Computed values

Compound, Symmetry, System, Theory, V/N [Å³/atom]
tetragonal NaGe5, "P-42_1m, tetragonal", +1% [110] uniaxial strain, PBEsol, 20.6